Computed values

## amorphous InGaZnO4, O atom (neighbours In at 2.12 Å (which has 4 O), Ga at 2.12 Å (6 O), In at 2.13 Å (6 O), In at 2.42 Å (6 O); 2.21 Å from the defect) at an O vacancy (charge +2; the missing O was bonded to 3 In and 1 Ga; nearest metals In at 2.1 Å, Ga at 2.3 Å, In at 2.5 Å, In at 3.0 Å and Ga at 3.3 Å)
HSE06 on r²SCAN geometries results
remark: such values missed their lab check; a learned potential made the glass; includes a lasting rearrangement of the glass
quadrupole coupling C_Q of ¹⁷O: -3.17 MHz
field-gradient asymmetry η: 0.30